{"formula": "α-cristobalite SiO2(101) surface with 4.9 single silanol groups per nm²", "case": "band of the Si-O stretch of O bonded to B and Si (mixed with the B-O stretch of OH bonded to B and Hf; one mode per cell) at the reacting site after the step B-O-H* + HfCl4 → B-O-HfCl3* + HCl (earlier: BCl3 binds at O-H and loses Cl as HCl, then H2O replaces the grafted group's Cl with OH, releasing HCl (twice)), slab model with a cell area of 1.6 nm²", "xc": "GGA-PBEsol", "remark": "such values missed their lab check in r2SCAN+rVV10; the product may have lower forms", "harmonic frequency [1/cm]": 1048}